TlGaTe2 in I4/mcm, at 300 K by r2SCAN+rVV10 → κ-weighted median phonon group velocity for transport along the most conductive direction 1.3 km/s, median lifetime of heat-carrying phonons along the direction of highest thermal conductivity 3.1 ps
Pr2SiO4Te in Pbcm by r2SCAN → phonon free energy F_ph(50 K) 65 meV/atom, phonon free energy F_ph(100 K) 62 meV/atom, phonon free energy F_ph(200 K) 49 meV/atom, phonon free energy F_ph(298 K) 29 meV/atom, phonon free energy F_ph(600 K) -70 meV/atom, phonon free energy F_ph(1000 K) -256 meV/atom